transition-state theory on RPBE with PBEsol's prefactor run on a single Ti adatom at a close-packed step of V(110) (remark: the same calculation in r2SCAN+rVV10 missed its lab check on barriers; the prefactor is assumed, and may be tenfold off) finished: rate per path of descending the step by exchange (25 °C) = 6.5e+06 s⁻¹, rate per path of descending the step by exchange (100 °C) = 9.3e+07 s⁻¹, rate per path of descending the step by exchange (250 °C) = 1.9e+09 s⁻¹, rate per path of descending the step by exchange (400 °C) = 1e+10 s⁻¹
transition-state theory on RPBE with r²SCAN+rVV10's prefactor run on individual Pt adatom at the Au(111) B-step with triangular microfacets (remark: the same calculation in r2SCAN+rVV10 missed its lab check on barriers; the adatom is metastable, as it's lower once it enters or rearranges the surface; the prefactor is assumed, and may be tenfold off) finished: rate per path of descending the step by exchange (25 °C) = 8e+08 s⁻¹, rate per path of descending the step by exchange (100 °C) = 3.7e+09 s⁻¹, rate per path of descending the step by exchange (250 °C) = 2.1e+10 s⁻¹, rate per path of descending the step by exchange (400 °C) = 5.5e+10 s⁻¹
transition-state theory on PBEsol with r²SCAN+rVV10's prefactor run on individual Ni adatom at the Ag(111) B-step with triangular microfacets (remark: the same calculation in r2SCAN+rVV10 missed its lab check on barriers; the prefactor is assumed, and may be tenfold off; only a scale, as the barrier is under 3 kT) finished: rate per path of descending the step by exchange (25 °C) = 1.1e+11 s⁻¹, rate per path of descending the step by exchange (100 °C) = 2e+11 s⁻¹, rate per path of descending the step by exchange (250 °C) = 4e+11 s⁻¹, rate per path of descending the step by exchange (400 °C) = 5.7e+11 s⁻¹